First-principles data

amorphous In-Ga-Zn oxide (In:Ga:Zn = 1:1:4), Zn atom (bonded to 4 O; 4.00 Å from the defect) at interstitial H (charge -1; as H on metal; nearest metals Zn at 1.6 Å, Zn at 1.7 Å, In at 2.9 Å, In at 2.9 Å and Zn at 3.0 Å) / r2SCAN (remark: not checked against measurements; a learned potential made the glass; usually not the lowest form at this charge; without the cell's charged background, about 0.2 eV higher per unit of positive charge; with the core hole its sign may differ) / initial-state Zn 1s binding-energy shift (relative to its element's mean in the defect-free film): -0.11 eV / initial-state Zn 1s binding-energy shift (relative to the same atom without the defect): -0.11 eV
O vacancy near the interface of amorphous Al2O3 on bixbyite In2O3(001), 1.1 Å into the amorphous Al2O3 from interface 2, at a site bonded to 3 Al + 1 In, Fermi level at the VBM of bixbyite In2O3, against O2 molecules / r2SCAN (remark: one site in one model; not checked against measurements) / formation energy (charge 0): 5.55 eV
polar orthorhombic (Pca21) HfO2 with La on 12.5% of the cation sites and compensating vacancies on 3.12% of the O sites, (001) film at -2% biaxial strain, one quasi-random Hf28La4O62 cell / r2SCAN (remark: not checked against measurements; the polar phase is strongly distorted) / theoretical band gap (counting any defect levels): 4.46 eV
monoclinic HfO2(010) film contacted on both sides by Pt(111), O atom (bonded to 1 Si at 1.75 Å and 3 Hf at 2.17 to 2.35 Å; bonded to the added Si; 4.1 Å into the monoclinic HfO2(010) from the electrode's outer plane) at Si on Hf's site (3.2 Å into the monoclinic HfO2(010) from the electrode's outer plane) in a stack / r²SCAN ΔSCF (remark: atoms' shifts narrowly missed their lab check; one small model of the interface; atoms move off their sites; the shift's zero is unsure by a few tenths of an eV) / core-level O 1s binding-energy shift (relative to the mean line 3 to 5.5 Å from the metal in the monoclinic HfO2(010) without the defect): 1.14 eV